At the HSE06+D3 level, C18H12P4 (P-1) (at 3 GPa) shows a volume of 10.6 Å³ per atom.
According to GGA-PBEsol, Hg2Cd6S7Se (P3m1) (+2% biaxial strain in the (11-20) plane) has an energy relative to the unstrained cell of 4.976 meV/atom and a mean in-plane stress, positive in tension of 1.607 GPa.
According to HSE06@PBE, Sn2SSe (Pmc21) has a computed band gap of 0.85 eV.
At the GGA-PBEsol level, the vanadium nickel arsenide VNi₅As (P4/mmm, tetragonal) shows a shear modulus (Hill average) of 64.54 GPa, a Young's modulus (Hill average) of 174.7 GPa, an elastic constant C11 of 249.6 GPa, an elastic constant C12 of 177.9 GPa, an elastic constant C13 of 172.7 GPa and an elastic constant C33 of 247.3 GPa.
According to GGA-PBEsol, LuI₃O₉ (P2₁/c, monoclinic) has a shear modulus (Hill average) of 28.35 GPa, a Young's modulus (Hill average) of 66.11 GPa, a Poisson's ratio (Hill average) of 0.166, a longitudinal speed of sound in a polycrystal of 3.362 km/s and a transverse speed of sound in a polycrystal of 2.127 km/s.
According to GGA-PBEsol, the silver zinc gallium sulfide AgZnGaS₃ (Cm, monoclinic) ((001) plane strained biaxially by -1%) has a volume of 20.2 Å³ per atom.
According to HSE, CsHI₂ (I4/mcm, tetragonal) (-1.5% uniaxial deformation along [100]) has a computed smallest direct gap of 4.818 eV, a hole mass (harmonic mean over directions) of 1.099 m_e, an energy relative to the unstrained cell of 0.274 meV/atom and a uniaxial stress, positive in tension of -0.134 GPa.
At the EAM (force field) level, Fe₃Ni intermetallic (P4/mmm, tetragonal) shows a shear modulus (Hill average) of 63.99 GPa, a Young's modulus (Hill average) of 169.3 GPa, an energy relative to the R-3m structure of 2.83 meV/atom, a Poisson's ratio (Hill average) of 0.323, a longitudinal speed of sound in a polycrystal of 5.509 km/s and a transverse speed of sound in a polycrystal of 2.819 km/s.
At the SevenNet-l3i5 (machine-learned potential) level, Ca₈Pd₅AuZn₂ intermetallic (Fmm2, orthorhombic) (Fmm2 configuration, 17% heteroatomic pairs) shows an energy relative to the Fmm2 order with 33% unlike pairs of 4.031 meV/atom.
At the PBEsol+SOC level, Mn₃FeZn₂Al₂ intermetallic (Fmmm, orthorhombic) shows a net magnetic moment of 1.20 μB per atom.
At the DFT-LDA level, YGa intermetallic (Cmcm, orthorhombic) (-2% uniaxial deformation along [100]) shows a density of states within about 0.2 eV of the Fermi level of 0.891 states/eV per atom and a mean Fermi velocity of 2.933 10⁵ m/s.
At the r²SCAN level, W3MoO12 (I4mm) (+2.4% uniaxial strain along [100]) shows a volume of 14.2 Å³ per atom.
At the revTPSS level, Nb₃Ni₂ intermetallic (P6₃/mmc, hexagonal) (in the Nb₃Pt₂ lattice) shows a density of states within about 0.2 eV of the Fermi level of 1.438 states/eV per atom.
At the SevenNet-l3i5 (machine-learned potential) level, the barium zirconium tin oxide Ba₂ZrSnO₆ (P4/mmm, tetragonal) shows a volume of 15.0 Å³ per atom.
According to r²SCAN, Ni₂CoAl₃ intermetallic (P3m1, trigonal) has a transverse speed of sound in a polycrystal of 3.466 km/s and an elastic Debye temperature of 495.0 K.
According to HSE, RhCoAl₂ intermetallic (Fm3̄m, cubic) has a volume of 12.2 Å³ per atom.